Calculated properties

## monoclinic Y2ZrO5 [P21/c], temperature: 300
DFT (r2SCAN) results
maximum over directions of the r2SCAN lattice thermal conductivity (LTC) at 300 K: 1.98 W/m·K
lattice contribution to the thermal conductivity at 300 K (directional average, single isotope per element, r2SCAN + BTE): 1.73 W/m·K
4ph scattering rate Γ_4ph normalised by the total rate for heat-carrying modes at 300 K (BTE with r2SCAN force constants): 17.7 %
phonon MFP at 50% of cumulative κ_L at 300 K from the Boltzmann transport equation with r2SCAN: 8.5 nm
a-axis lattice thermal conductivity at 300 K (r2SCAN, phonon BTE): 1.55 W/m·K
phonon thermal conductivity along b at 300 K from r²SCAN Boltzmann transport calculations: 1.98 W/m·K